Calculated properties

## ordered Hf0.75Zr0.25N (Pmmm), neutral interstitial carbon atom (C(i)), vs. pure elements, 32 atoms/cell
DFT-r2SCAN results
remark: doubtful
formation enthalpy: 4.1 eV

## ordered Ge1.5Si1.5N4 (R-3m), neutral vacant nitrogen site (Va(N)) (next to 3 Ge and 1 Si), vs. pure elements, 28 atoms/cell
BLYP results
formation enthalpy: 2.9 eV

## Ti2TaN3 (P-3m1), neutral vacant tantalum site (Va(Ta)), vs. pure elements, 48 atoms/cell
SCAN results
remark: doubtful: it includes the strain energy of another functional's geometry
formation enthalpy: -0.5 eV

## Be5ZnO6 (Cm), neutral Be vacancy (site 5 of 5), 36-atom cell, from the pure elements
PBEsol+D3 results
remark: doubtful: it includes the strain energy of another functional's geometry
formation enthalpy: 8.9 eV

## GaSBr (Pmmn), neutral vacant bromine site (Va(Br)), vs. pure elements, 24 atoms/cell
PET-OMat-S+D3(BJ) (machine-learned potential) results
formation enthalpy: 1.9 eV

## Cd2Zn2S3Se (P3m1), neutral S-on-Se antisite, 32-atom cell, from the pure elements
vdW-DF-cx results
remark: doubtful: it includes the strain energy of another functional's geometry
formation enthalpy: -0.7 eV

## Mo4S5SeTe2 (P3m1), neutral Mo vacancy (site 4 of 4), 36-atom cell, from the pure elements
rev-vdW-DF2 results
formation enthalpy: 5.4 eV

## V2MoRu (Fm-3m), neutral vacant molybdenum site (Va(Mo)), vs. pure elements, 32 atoms/cell
PET-MAD-S 1.6 (machine-learned potential) results
formation enthalpy: 2.0 eV